DFT results

the gas-phase dissociative electron attachment e⁻ + InMe2(NMe3) → InMe2⁻ + NMe3 was studied in PBE0-D3(BJ)//ωB97X-D3(BJ) (remark: not checked against measurements), where its thermochemical threshold Eth(0 K) equals -0.52 eV.
electron-impact ion-pair formation from gas-phase N(OH) giving N⁺ + OH⁻ was studied in PBE0-D3(BJ)//ωB97X-D3(BJ) (remark: not checked against measurements), where its thermochemical threshold Eth(0 K) equals 16.38 eV.
Within B2GP-PLYP-D3(BJ)//ωB97X-D3(BJ), the loss of O⁻ from IrO₂Cl₂ on gas-phase electron attachment to leave neutral IrOCl₂ (remark: not checked against measurements; spin-contaminated) is found to have a thermochemical threshold Eth(0 K) of 1.69 eV.
the gas-phase dissociative ionization e⁻ + SiMe(OEt) → Si(OEt) + CH3⁺ + 2 e⁻ was studied in B2GP-PLYP-D3(BJ)//ωB97X-D3(BJ) (remark: not checked against measurements), where its thermochemical threshold Eth(0 K) equals 12.82 eV.
Within r2SCAN-D4//ωB97X-D3(BJ), the gas-phase ion-pair formation e⁻ + GaCl(NMe3) → GaCl⁻ + NMe3⁺ + e⁻ (remark: not checked against measurements) is found to have a thermochemical threshold Eth(0 K) of 7.75 eV.
the gas-phase dissociative electron attachment e⁻ + SeMe(vinyl) → Se(vinyl)⁻ + CH3 was studied in PBE0-D3(BJ)//ωB97X-D3(BJ) (remark: not checked against measurements), where its thermochemical threshold Eth(0 K) equals 0.57 eV.
the gas-phase ion-pair formation e⁻ + Ru(CO) → Ru⁻ + CO⁺ + e⁻ was studied in ωB97M-V//ωB97X-D3(BJ) (remark: not checked against measurements; an atom's spin-orbit lowering may be too small), where its thermochemical threshold Eth(0 K) equals 15.17 eV.
the appearance of O⁺ from gaseous IrO₂Cl₂ under electron impact (co-products: IrOCl₂ + 2 e⁻) was studied in B2GP-PLYP-D3(BJ)//ωB97X-D3(BJ) (remark: not checked against measurements; spin-contaminated), where its thermochemical threshold Eth(0 K) equals 16.72 eV.
the Fe⁺ + H⁻ ion-pair channel in gas-phase electron–FeH collisions was studied in CCSD(T)//ωB97X-D3(BJ) (remark: not checked against measurements; spin-contaminated; a ground state's spin is unsure), where its thermochemical threshold Eth(0 K) equals 8.93 eV.
the appearance of Br⁺ from gaseous RhBr₃ under electron impact (co-products: RhBr₂ + 2 e⁻) was studied in CCSD(T)//ωB97X-D3(BJ) (remark: not checked against measurements; a ground state's spin is unsure), where its thermochemical threshold Eth(0 K) equals 13.52 eV.
Within PBE0-D3(BJ)//ωB97X-D3(BJ), the gas-phase dissociative ionization e⁻ + Si(tBu)F2 → Si(tBu)F + F⁺ + 2 e⁻ (remark: not checked against measurements) is found to have a thermochemical threshold Eth(0 K) of 22.69 eV.
Within PBE0-D3(BJ)//ωB97X-D3(BJ), dissociative electron capture by PtH yielding Pt⁻ + H in the gas phase (remark: not checked against measurements) is found to have a thermochemical threshold Eth(0 K) of 1.49 eV.